Calculated properties

the reaction WH2Cp2* + O* → WH2(cyclo[CCHCHCHCH])(Cp)* + OH* on W(110) was studied in rev-vdW-DF2, where its magnitude of the transition state's imaginary frequency (rigid slab) equals 1362 cm-1 and its zero-point correction to the forward barrier equals -0.12 eV.

HCOOH(a) → COOH(a) + H(a) on the Co(0001) facet was studied in rev-vdW-DF2 (remark: the barrier may be far too high, as the path may not begin at the reactant's lowest pose; the saddle is mainly another motion than the bond's breaking), where its magnitude of the transition state's imaginary frequency (rigid slab) equals 52 cm-1, its net Bader charge on the adsorbate in the transition state equals -0.56 e and its zero-point correction to the forward barrier equals -0.08 eV.